DFT results

Calculations on Hf(HN(CH3)2)(N(CH3)2)2(NH2)Cp adsorbed on Hf/N-terminated HfN(100) with RPBE//rev-vdW-DF2 (remark: the same calculation in rev-vdW-DF2 missed its lab check) yield a reaction energy to form it from solid hafnium and gaseous CH₄, NH₃ and H₂ of 11.22 eV.
Calculations on oxygen vacancy near the Al₂SiO₅/GaN(0001) interface (a-Al₂SiO₅/GaN(0001) Ga-face, interface 1, 2.6 Å into the a-Al₂SiO₅, site bonded to 2 Si, EF = E_VBM(GaN), O₂ molecule reference) with HISS (remark: one site in one model; not converged with the cell's size; not checked against measurements) yield an E^f (q = +1) of 3.25 eV.
With RPBE//rev-vdW-DF2, we obtain for a SiBrCH₃ surface species on ScSi(010) with Sc and Si in the topmost layer (axis lengths c < a < b) (remark: the same calculation in rev-vdW-DF2 missed its lab check; some starts fell apart, so it may be short-lived) a formation energy w.r.t. CH₄(g) + SiH₄(g) + HBr(g) + H₂(g) of 0.64 eV.
With r2SCAN+rVV10//rev-vdW-DF2, we obtain for CH₃CHOH adsorbed on Mo(110) with an O precoverage of 10.7 nm⁻² (1.12 nm² of surface per periodic cell) (remark: the same calculation in rev-vdW-DF2 missed its lab check on clean surfaces; the layer has a lower arrangement that the search missed) a formation energy w.r.t. CH₄(g) + H₂O(g) + H₂(g) of 1.14 eV.
With RPBE//rev-vdW-DF2, we obtain for CH3CH2O adsorbed on Ru(0001) precovered with 1.9 (MeCp) per nm² (1.59 nm² cell) (remark: the same calculation in rev-vdW-DF2 missed its lab check on clean surfaces) a formation energy w.r.t. CH₄(g) + H₂O(g) + H₂(g) of 2.07 eV.
Calculations on Si on Hf's site near the interface of HfO2 on Si(001) (2.9 Å into the amorphous HfO2 from interface 2, the lower (001) face of Si against HfO2, at a site bonded to 6 O, Fermi level at the VBM of Si, against Si and hcp Hf) with HISS (remark: one site in one model; includes a wider rearrangement of the stack; not converged with the cell's size; a hybrid's energy for a metal is a doubtful reference; not checked against measurements) yield an E^f (q = 0) of 1.90 eV.
Calculations on oxygen interstitial (O_i) in a-In-Ga-Zn-O with In:Ga:Zn = 1:3:2 (at a site where it rests at charge 0 as a peroxide ion, with O bonded to Ga at 1.88 Å, Zn at 2.05 Å, and O bonded to Zn at 2.13 Å, In at 2.21 Å, Fermi level at the conduction band minimum, against ½O2) with HSE06 (relaxed in HSE06) (remark: a learned potential made the glass; not checked against measurements, and a related check on crystals missed; one site in one model) yield a defect formation energy E^f[X^q] for q = -1 of 0.20 eV.
Calculations on RhCl adsorbed on Rh(211) with an P precoverage of 3.7 nm⁻² (1.07 nm² of surface per periodic cell) with r2SCAN+rVV10//rev-vdW-DF2 (remark: the same calculation in rev-vdW-DF2 missed its lab check on clean surfaces; the slab's lower magnetic state isn't used) yield a formation energy, ΔE_form, using solid Rh, HCl gas and H₂ gas as references of -0.92 eV and a ΔE_ads relative to the clean surface (positive = weaker adsorption) of 0.46 eV.
With r2SCAN, we obtain for V_O near the orthorhombic Hf₀.₅Zr₀.₅O₂(100)/amorphous Al₂O₃ interface (0.1 Å into the amorphous Al2O3 from interface 2, at a site bonded to 2 Al + 1 Hf + 1 Zr, Fermi level at the VBM of orthorhombic Hf0.5Zr0.5O2, against O2 molecules) (remark: one site in one model; a lower structure may be missing; not checked against measurements) an E^f (q = +2) of -0.91 eV.
Calculations on adsorbed SiH₃SiHSiH₃ on the silicon-terminated (101̄2) surface of TaSi₂ already bearing 7.9 CH₃ per square nanometer (1.53 nm² of surface per periodic cell) with rev-vdW-DF2 (remark: this method missed its lab check on clean surfaces; the surface itself rearranges; the layer rearranges into a higher form than its reference, and a lower one may exist; an adsorbed state may be short-lived; the layer has a lower arrangement that the search missed) yield a formation energy with SiH₄(g) and H₂(g) as reference states of 0.11 eV.
Calculations on a near-interface arsenic vacancy in the HfO₂/In-terminated InAs(001) stack (1.9 Å into the InAs from interface 1, the upper cation-terminated (001) face of InAs against HfO2, at a site bonded to 4 In, Fermi level at the VBM of InAs, against grey As) with r2SCAN (remark: one site in one model; not checked against measurements) yield an E^f (q = +3) of 2.44 eV, an E^f (q = +2) of 2.48 eV, an E^f (q = 0) of 2.81 eV and an E^f (q = -4) of 6.40 eV.
Calculations on an As vacancy near the interface of Al2O3 on As-terminated GaAs(001) (6.5 Å into the GaAs from interface 1, the upper As-terminated (001) face of GaAs against Al2O3, at a site bonded to 4 Ga, Fermi level at the VBM of GaAs, against grey As) with r2SCAN (remark: one site in one model; not converged with the cell's size; not checked against measurements) yield an E^f (q = -1) of 4.04 eV.